When arsenic interstitial migration in alpha-quartz GeO₂ (path: the lowest for long-range travel, charge -1) is calculated with HSE06 hybrid DFT (remark: not checked against measurements), the migration energy ΔEm is 1.39 eV.
We ran r2SCAN meta-GGA on zinc blende ZnO co-doped with 25% Li and 25% Al on the cation sites (stress-free, one quasi-random Zn24Li12Al12O48 cell) (remark: not checked against measurements) and found that its lattice parameter a is 4.445 Å.
When the reaction Ir(C2H4)2(Cp)* → Ir(C2H4)2* + (Cp)* on Ir(111) precovered with 5.6 CO per nm² (1.61 nm² cell) is calculated with harmonic transition-state theory on RPBE//rev-vdW-DF2 (remark: any barrier to entering the layer is left out; DFT didn't follow the whole path; may be too fast, as any rise to the separated fragments isn't counted), the log10 of the unblocked reaction probability per gas-surface encounter at 300 °C (no blocking by the layer) is -25.9.
We ran RPBE//rev-vdW-DF2 on CH2C(CH)CH2 adsorbed on Hf/N-terminated HfN(100) (remark: the same calculation in rev-vdW-DF2 missed its lab check) and found that its formation energy with CH₄(g) and H₂(g) as reference states is 4.81 eV.
When a W atom (bonded to 5 Se at 2.47 to 2.54 Å; 3.0 Å from the defect's centre; 2.9 Å into the monolayer WSe2 from the other interface) at a Se vacancy with added 2 F (charge -2; 1.2 Å into the monolayer WSe2 from the interface) in a stack of a-HfO₂-coated WSe₂ monolayer is calculated with PBEsol ΔSCF on HSE06+D3(BJ) geometries (remark: atoms' shifts narrowly missed their lab check; one small model of the interface), the W 4f CLS referenced to the mean line inside the monolayer WSe₂ without the defect is -1.08 eV, the initial-state part of the W 4f shift (relative to the mean line inside the monolayer WSe2 without the defect) is -1.02 eV and the final-state (screening) part of the W 4f shift (relative to the mean line inside the monolayer WSe2 without the defect) is -0.06 eV.
We ran HSE06 on r2SCAN geometries on an O atom (bonded to 1 In and 2 Ga; 2.71 Å from the defect) at interstitial H (charge -1; as H on metal; nearest metals In at 1.8 Å, In at 3.0 Å, Ga at 3.1 Å, Ga at 3.2 Å and Ga at 3.2 Å) in amorphous In-Ga-Zn-O (In:Ga:Zn = 1:4:1) (remark: such values missed their lab check; a learned potential made the glass; usually not the lowest form at this charge; includes a lasting rearrangement of the glass) and found that its ¹⁷O NMR quadrupolar coupling parameter C_Q is 6.74 MHz.
When a Ga atom (neighbours O at 1.81, 1.86, 1.87 and 1.90 Å; nearest metal Ga at 3.09 Å) in amorphous In-Ga-Zn-O (In:Ga:Zn = 1:3:2) (defect-free, quenched sample 6) is calculated with HSE06 ΔSCF on r2SCAN geometries (remark: not checked against measurements; a learned potential made the glass), the Ga 2p chemical shift in binding energy, referenced to the average of all Ga sites in the defect-free film is -0.04 eV.
We ran rev-vdW-DF2 on the surface step TiF₄* + SiI₃* → TiF₃* + SiFI₃* at the (131) surface of C54-phase TiSi₂ with mixed Si/Ti termination (axes a < b < c) (remark: this method missed its lab check; only an estimate, as no saddle converged) and found that its transition-state energy relative to the separately adsorbed reactants is 1.53 eV.
When the reaction CH4* → CH3* + H* on Al/Ir-terminated IrAl(110) precovered with 7.8 CH3 per nm² (1.02 nm² cell) is calculated with rev-vdW-DF2 (remark: this method missed its lab check on clean surfaces' barriers; the barrier may be too high, as the path starts above the reactants' lowest state), the activation energy (Ea) relative to the adsorbed reactant state is 1.88 eV, the reverse activation energy relative to the separately adsorbed products is 0.65 eV, the transition-state energy referenced to the vapor-phase reactant is 1.77 eV and the change in transition-state energy from the clean surface, with both energies relative to the gas is 1.24 eV.
When zinc blende ZnO co-doped with 8.33% Li and 8.33% Sc on the cation sites (stress-free, one quasi-random Zn40Li4Sc4O48 cell) is calculated with HSE06 on r2SCAN+rVV10 geometries (remark: not checked against measurements), the relative energy (wurtzite phase = 0) is 17.7 meV per formula unit.
We ran r2SCAN on r2SCAN+rVV10 geometries on an N atom (in C6H6N; bonded to H and C, and to Si of the surface) of reacted aniline (split into C6H6N (on Si) and H (on N)) on clean β-Si₃N₄(10-10) slab (coverage 0.76 per nm²) (remark: other products may be lower) and found that its atoms-in-molecules (AIM) charge on N in the ground state is -1.55 e, its atoms-in-molecules (AIM) charge on N with the core vacancy present and its charge counted is -1.38 e and its screening electrons gained by the adsorbate with the core hole (Bader count, which overstates charge transfer) is 0.21.
We ran RPBE//rev-vdW-DF2 on the loss of one I atom from adsorbed SiH₂I₂ to the Si/Ti-terminated Ti₅Si₃(0001) surface, leaving SiH₂I* and I* (remark: not checked against measurements; the program warned about an electronic state; an adsorbate has partly split) and found that its surface reaction energy ΔE, each adsorbate in its own cell is -1.59 eV.
When gaseous CoCp(NMe3) (name: (cyclopentadienyl)(trimethylamine)cobalt) is calculated with ωB97M-V//ωB97X-D3(BJ) (remark: not checked against measurements; the ion is at best metastable), the vertical detachment energy of the anion (weakly bound fragments) is 0.76 eV.
We ran r2SCAN meta-GGA on intergranular diffusion of Mn along the Σ5 (210)[001] symmetrical tilt boundary in fcc Rh (remark: this method missed its lab check) and found that its total activation energy for diffusion along [001] is 1.83 eV, its total activation energy for diffusion along [1-20] is 2.17 eV, its activation energy in the easiest direction minus the bulk value is -1.79 eV and its activation energy in the easiest direction minus the bulk value, plus the segregation energy is -1.87 eV.
We ran RPBE on r2SCAN geometries on a substitutional zinc impurity at the titanium site (Zn_Ti) in TiSi (Pnma, No. 62) (remark: not checked against measurements) and found that its solution energy of Zn relative to bulk Zn and bulk Ti is 3.06 eV.
We ran rev-vdW-DF2 on a bilayer of GaSe-type GaInS2 (S-Ga-In-S from the bottom) on HfSe2 in AbC CaaC stacking (sites lettered from the bottom, anions in capitals, strained to a common lattice) (remark: not checked against measurements) and found that its potential step ΔV (upper minus lower vacuum) is -223.9 mV.
We ran DD-r2SCAN on Zn on Cu's site next to Zn on Cu's site in Cu2O (Pn-3m) (in its lowest form at each charge) (remark: the pair may not be bound; not checked against measurements) and found that its (+2/+1) CTL above the VBM is 0.57 eV, its pressure coefficient of the (+2/+1) charge transition level with respect to the valence band edge is 9 meV/GPa and its pressure derivative of the (+2/+1) level depth below the conduction-band minimum is 12 meV/GPa.
We ran DD-PBE0 + transition-state theory with r2SCAN prefactors on interstitial H in amorphous In-Ge oxide (In:Ge = 5:1) (mean over samples) (remark: a learned potential made the glass; the activation energy is too high, to judge by measurements on In-Ga-Zn oxides) and found that its diffusion activation energy of the defect (charge state +1, 100–400 °C) is 1.10 eV.
When an O atom (bonded to 3 Ga; 3.44 Å from the defect) at interstitial H (charge -1; as a hydroxyl; nearest metals Ga at 2.4 Å, Ga at 2.4 Å, Ga at 2.9 Å, Ga at 3.3 Å and Ga at 3.4 Å) in a-Ga₂O₃ is calculated with LAK on r2SCAN geometries (remark: such values missed their lab check; a learned potential made the glass; metals trap two of the electrons; includes a lasting rearrangement of the glass), the ¹⁷O NMR quadrupolar coupling parameter C_Q is 5.25 MHz.
When O/4H-SiC(11-20) at 7.5 O per nm², starting from the bare surface (1.07 nm² cell) is calculated with r2SCAN+rVV10 (remark: a rebuilt layer, which a real surface needn't reach), the no. of broken back bonds (whole cell) is 14.
When a substitutional yttrium impurity at the aluminum site next to a substitutional yttrium impurity at the aluminum site (Y_Al–Y_Al) in AlN (charge -1, spin 1/2, about Cs symmetry, nucleus: Al with 4 N at 1.87 to 1.90 Å, 5.33 Å from the atom with the most spin) is calculated with PBEsol on HSE06 geometries, the ²⁷Al quadrupolar coupling constant is 2.14 MHz and the atomic spin population (Voronoi partitioning) is 0.010 electrons.
When the gas-phase dissociative electron attachment e⁻ + CrO2(NMe2)2 → CrO2(NMe2) + NMe2⁻ is calculated with ωB97M-V//ωB97X-D3(BJ) (remark: not checked against measurements; the double hybrid and the other functionals disagree), the reaction threshold energy from thermochemistry at 0 K is 1.64 eV.
We ran HSE06 on r2SCAN geometries on a Zn atom (with a share of the trapped electrons; neighbours O at 1.94, 1.98 and 2.02 Å; nearest metal Zn at 2.42 Å; 2.9 Å from the defect) at an O vacancy holding one H (charge -1; as H on metal; the missing O was bonded to 3 In and 2 Zn; nearest metals In at 1.8 Å, Zn at 2.1 Å, In at 2.3 Å, In at 2.8 Å and Zn at 2.9 Å) in amorphous indium-zinc oxide (1:2 In:Zn) (remark: such values missed their lab check; a learned potential made the glass; it may ionize in a larger cell; metals trap two of the electrons, and in HSE06 such forms are almost never as stable as charge +1) and found that its ⁶⁷Zn C_Q is 11.9 MHz and its asymmetry parameter of the nuclear quadrupole interaction is 0.27.
We ran r2SCAN+rVV10 on MoSSe (S-Mo-Se upward) atop MoSSe (Se-Mo-S upward), AbA AbA stacked (under a vertical pressure of 4 GPa, sites lettered from the bottom, anions in capitals) (remark: not checked against measurements) and found that its generalized stacking fault energy (enthalpy) relative to AbA BcB is 208.15 meV per unit cell and its vdW gap d_vdW (atomic plane to atomic plane) is 3.308 Å.